Calculations on wurtzite GaN with Mg on 16.7% of the cation sites and Ti on 16.7% of the cation sites ((0001) film at +2% biaxial strain, one quasi-random Ga32Mg8Ti8N48 cell) with HSE06 on r²SCAN+rVV10 geometries (remark: this method missed its lab check) yield a calculated band gap (counting any defect levels) of 2.82 eV.

Calculations on monolayer NbOCl2 in the NbOI2 structure (biaxial strain of -1%, optimized from a polar starting geometry) with LDA (remark: not checked against measurements; it has no polar well) yield a calculated band gap of 0.60 eV.

Calculations on wz-ZnO with Ge and compensating vacancies on 4.17% and 4.17% of the cation lattice sites, respectively (no applied stress, one quasirandom Zn44Ge2O48 supercell, lowest-energy route found for polarity inversion of 48 f.u., path unconstrained) with HSE06 on r²SCAN+rVV10 geometries yield a calculated band gap (at the transition state) of 2.43 eV.

With HSE06 on r²SCAN+rVV10 geometries, we obtain for polar orthorhombic (Pca21) ZrO2 (pinned to the (101) surface mesh of the polar phase at -2% biaxial strain, own lowest-energy film orientation) (remark: not checked against measurements) a calculated band gap of 5.52 eV.

With HSE06 on r²SCAN+rVV10 geometries, we obtain for wurtzite ZnO co-doped with Na (8.33% of cation sites) and In (8.33% of cation sites) (unstressed, one Zn40Na4In4O48 SQS, uniform polarity inversion across the flat-layer hexagonal state) a calculated band gap (at the transition state) of 2.22 eV.

With HSE06 on r²SCAN+rVV10 geometries, we obtain for Sr:ZrO2 in the antipolar Pbca phase, 6.25 cation% Sr, with compensating V_O on 3.12% of O sites (epitaxially strained to the (001) plane of the polar phase at 0% biaxial strain, in its own lowest-energy orientation, single Zr30Sr2O62 SQS) (remark: not checked against measurements) a calculated band gap (counting any defect levels) of 5.27 eV.

With DD-PBE0 on r²SCAN+rVV10 geometries, we obtain for a superlattice of alternating (001) layers of perovskite SrTiO3 and CaTiO3 (3 and 1 cation planes in turn, stress-free, space group Pmc21) (remark: not checked against measurements) a calculated band gap of 3.47 eV.

With r²SCAN, we obtain for Sn-doped rocksalt ZnO with Sn on 2.08% of cation sites and charge-compensating cation vacancies on 2.08% (zero pressure, one Zn46SnO48 SQS) (remark: the same calculation in HSE06 missed its lab check) a calculated band gap (counting any defect levels) of 1.48 eV.

With HSE06 on r²SCAN+rVV10 geometries, we obtain for TiO2 (anatase, 16 f.u.) with B on 1 of the Ti sites and F on 1 of the O sites (relaxed to zero stress, lowest-energy configuration sampled, SG P1) (remark: not checked against measurements) a calculated band gap of 3.75 eV.

With HSE06, we obtain for La,Cl-codoped monoclinic Hf0.5Zr0.5O2 (P21/c) with La on 6.25% of cation sites and Cl on 3.12% of anion sites (zero pressure, one Hf15Zr15La2O62Cl2 SQS) (remark: not checked against measurements) a calculated band gap (counting any defect levels) of 5.29 eV.

Calculations on polar orthorhombic (Pca21) HfO2 with Ca on 6.25% of the cation sites and compensating vacancies on 3.12% of the O sites (clamped to the polar phase's (111) plane at 0% biaxial strain, in its own lowest orientation, one quasi-random Hf30Ca2O62 cell) with HSE06 on r²SCAN+rVV10 geometries (remark: not checked against measurements) yield a calculated band gap (counting any defect levels) of 5.16 eV.

With HSE06 on r²SCAN+rVV10 geometries, we obtain for a GaSe-type In2SeTe bilayer in AbbA CbbC stacking with the layers facing each other through their Se planes, each layer Se-In-In-Te from the interface outward (stacking order: bottom → top, anions: uppercase) (remark: not checked against measurements) a calculated band gap of 1.49 eV.